Computed values

* hexagonal Sn₂In₃PtSr₃ (#189): PET-OMat-S (machine-learned potential) (remark: without LO-TO splitting) highest phonon wavenumber at q = 0 (without LO–TO splitting) 139 cm^-1
* rhombohedral SnIn₂Au₄Ca (#166): PET-OMat-S (machine-learned potential) elastic stiffness coefficient c44 6.56 GPa, VRH Poisson's ratio 0.439, longitudinal wave speed cL in a polycrystal 2.512 km/s, S-wave velocity of the polycrystalline material 0.827 km/s, ΘD (elastic) 99.74 K
* tetragonal SnZrO₄ (#113): MACE-MPA-0+D3(BJ) (machine-learned potential) cell volume per atom 12.8 Å^3/atom
* chalcopyrite CdGeAs₂, -2.4% biaxial strain in the (100) plane: B3LYP (remark: doubtful: the gap is so narrow that the bands may be crossed or inverted) calculated Eg 0.10 eV [expt.: unstrained CdGeAs2 (I-42d): band gap = 0.53 eV]